Computed values

| Formula | System | Functional | Remark | E(TS) − E(adsorbed reactants) [eV] | Saddle-point energy relative to the reactant asymptote [eV] | Reverse activation energy relative to the adsorbed products [eV] | Overall barrier height including desorption, max(Ej − Ei) over all states i and later states j [eV] |
|---|---|---|---|---|---|---|---|
| α-cristobalite SiO2(101) with a single-silanol surface concentration of 4.9 × 10¹⁴ cm⁻² | reaction O-Ti(OEt)3* + H2O → O-Ti(OH)(OEt)2* + EtOH (co-reactant's ligand exchange; following O-H* + Ti(OEt)4 → O-Ti(OEt)3* + EtOH; the grafted Ti is bonded to one O of the surface), 1.63 nm² supercell | rev-vdW-DF2//r2SCAN+rVV10 | r2SCAN+rVV10 missed its lab check on barriers | 0.31 | -0.36 | 0.20 | 0.98 |
| (0001) face of β-Si3N4 bearing 6.0 NH2 and 6.0 NH per 100 Å² | reaction N-H* + Pt(MeCp)Me3 → N-Pt(MeCp)Me2* + CH4 (first ligand exchange), 1.50 nm² supercell | rev-vdW-DF2//r2SCAN+rVV10 | r2SCAN+rVV10 missed its lab check on barriers | 2.04 | 1.48 | 1.25 | 2.04 |